DFT-r2SCAN predicts that monazite-type CaSeO4 (P21/c) has a shear modulus of elasticity of 33 GPa and a tensile modulus of 87 GPa.
DFT-r2SCAN predicts that rhombohedral ScGaO$_2$ (R$\bar{3}$m, rhombohedral) has a shear modulus of elasticity of 75 GPa and a tensile modulus of 188 GPa.
r2SCAN+U+rVV10 gives orthorhombic CuGeO$_3$ (Pnma, orthorhombic) a shear modulus of elasticity of 52 GPa and a tensile modulus of 136 GPa.
DFT-r2SCAN predicts that hexagonal PtGa (P6$_3$/mmc, hexagonal) has a shear modulus of elasticity of 11 GPa and a tensile modulus of 33 GPa.
DFT-r2SCAN predicts that cubic Ti$_3$TaC$_4$ (Pm$\bar{3}$m, cubic) has a shear modulus of elasticity of 217 GPa and a tensile modulus of 520 GPa.
DFT-r2SCAN gives rhombohedral B$_6$Se (R$\bar{3}$m, rhombohedral) a shear modulus of elasticity of 129 GPa and a tensile modulus of 312 GPa.
r2SCAN+rVV10 gives HgPd3Te4 (P-3m1) a shear modulus of elasticity of 7 GPa and a tensile modulus of 19 GPa.
DFT-r2SCAN predicts that hexagonal Ta$_2$MoFe$_6$ (P$\bar{6}$m2, hexagonal) has a shear modulus of elasticity of 109 GPa and a tensile modulus of 276 GPa.